| formula | symmetry | system | theory | remark | result |
|---|---|---|---|---|---|
| CdRaSbF | P4/nmm | arsenic substitutional on antimony, 1 in 8 | r²SCAN | - | cell length a 4.668 Å; cell parameter along the c axis 9.977 Å; average bond length at the dopant site (4 nearest neighbors) 2.819 Å; volume change per atom -1.203 % |
| Ru-Pt compound Ru5Pt | P-62m | - | r²SCAN | - | cell length a 4.706 Å; cell parameter along the c axis 4.305 Å |
| Hf3RhCo2 | P4/mmm | Al substituting for Co, 1 in 8 | GGA-PBEsol | - | cell length a 3.147 Å; cell parameter along the c axis 9.684 Å; average bond length at the dopant site (8 nearest neighbors) 2.774 Å; volume change per atom 1.915 % |
| Zr3RuAl3Ge2 | P31m | Si substituting for Ge, 1 in 6 | r²SCAN | - | cell length a 6.653 Å; cell parameter along the c axis 4.052 Å; average bond length at the dopant site (9 nearest neighbors) 2.729 Å; volume change per atom -0.420 % |
| hafnium platinum germanide (Hf2PtGe2) | C2/m | - | r²SCAN | - | cell length a 10.01 Å; b lattice parameter 4.037 Å; cell parameter along the c axis 9.835 Å; conventional unit cell angle β 117.1 ° |
| MoTa2Ge2Si4 | C2 | - | r²SCAN | - | cell length a 4.767 Å; b lattice parameter 8.358 Å; cell parameter along the c axis 6.596 Å |
| Ba6Mn6Zn6Se17S | Cm | - | HSE | not the ground state | cell length a 14.06 Å; b lattice parameter 12.39 Å; cell parameter along the c axis 10.41 Å |
| ruthenium iridium oxide (RuIrO4) | I41md | - | r²SCAN | - | cell length a 6.338 Å; cell parameter along the c axis 6.273 Å; density ρ 9.418 g/cm^3; mean NN distance 1.947 Å; shortest interatomic contact 1.943 Å |
| Ge2Si3C3 | Pm | nitrogen substitutional on carbon (site 1 of 3), 1 in 12 | r²SCAN | - | cell length a 4.801 Å; b lattice parameter 3.120 Å; cell parameter along the c axis 6.946 Å; average distance from the dopant site to its nearest neighbor 1.557 Å; volume change per atom -0.186 % |
| V-Mn-Ir compound V3MnIr4 | Cmmm | nickel substitutional on iridium (site 2 of 2), 1 in 16 | GGA-PBEsol | - | cell length a 7.249 Å; b lattice parameter 7.638 Å; cell parameter along the c axis 3.797 Å; average bond length at the dopant site (12 nearest neighbors) 2.619 Å; volume change per atom -0.886 % |
| MnCo2Ge | Fm-3m | Mg substituting for Ge, 1 in 8 | GGA-PBEsol | - | cell length a 5.659 Å; average bond length at the dopant site (8 nearest neighbors) 2.507 Å; volume change per atom 0.304 % |
| scandium indium sulfide (ScIn3S6) | P21/m | yttrium substitutional on scandium, 1 in 4 | r²SCAN | - | cell length a 10.71 Å; b lattice parameter 3.816 Å; cell parameter along the c axis 11.16 Å; average bond length at the dopant site (8 nearest neighbors) 2.852 Å; volume change per atom 1.024 % |
| Ca-Au-Ga compound Ca3Au2Ga7 | C2/m | yttrium substitutional on calcium (16-fold site), 1 in 9 | GGA-PBEsol | - | cell length a 9.577 Å; b lattice parameter 5.525 Å; cell parameter along the c axis 9.271 Å; average bond length at the dopant site (16 nearest neighbors) 3.260 Å; volume change per atom -0.624 % |
| Mn4NiAuN2 | P-6m2 | - | r²SCAN | - | cell length a 2.857 Å; cell parameter along the c axis 12.86 Å |
| SrAlVO5 | C2/c | - | HSE | - | cell length a 6.808 Å; b lattice parameter 9.041 Å; cell parameter along the c axis 6.854 Å |
| CdIn4Sb4S | R3m | - | r²SCAN | - | cell length a 4.573 Å; cell parameter along the c axis 55.32 Å; density ρ 5.423 g/cm^3; mean NN distance 2.743 Å; shortest interatomic contact 2.515 Å |
| Zr-Ru-Ir-Al compound ZrRuIrAl | F-43m | - | r²SCAN | - | cell length a 6.284 Å |
| ordered Sn0.5Ge1.5SiN4 | R-3m | - | r²SCAN | - | cell length a 5.789 Å; cell parameter along the c axis 14.29 Å |
| Ni-Al compound Ni5Al3 | Cmmm | iron substitutional on aluminum (next to 4 Al and 8 Ni), 1 in 12 | r²SCAN | - | cell length a 6.630 Å; b lattice parameter 7.366 Å; cell parameter along the c axis 3.707 Å; average bond length at the dopant site (12 nearest neighbors) 2.535 Å; volume change per atom -0.209 % |
| B8 magnesium telluride | - | iron substitutional on magnesium, 1 in 36 | r²SCAN | - | cell length a 4.207 Å; cell parameter along the c axis 6.846 Å; average bond length at the dopant site (6 nearest neighbors) 2.916 Å; volume change per atom -0.341 % |
| Zn23CdS4Se20 | R3 | - | HSE | - | cell length a 13.88 Å; cell parameter along the c axis 19.70 Å |
| La-Pd-Tl compound LaPdTl | P31m | germanium substitutional on thallium, 1 in 9 | r²SCAN | - | cell length a 7.914 Å; cell parameter along the c axis 4.034 Å; average bond length at the dopant site (12 nearest neighbors) 3.201 Å; volume change per atom -1.306 % |
| palladium diselenide | P21/c | cobalt substitutional on palladium, 1 in 12 | rVV10 | - | cell length a 4.084 Å; b lattice parameter 6.044 Å; cell parameter along the c axis 6.146 Å; average bond length at the dopant site (4 nearest neighbors) 2.412 Å; volume change per atom -5.184 % |
| OsRb2F2Br4 | C2/m | gallium substitutional on osmium, 1 in 4 | r²SCAN | - | cell length a 12.06 Å; b lattice parameter 7.418 Å; cell parameter along the c axis 7.374 Å; average bond length at the dopant site (2 nearest neighbors) 1.844 Å; volume change per atom -0.247 % |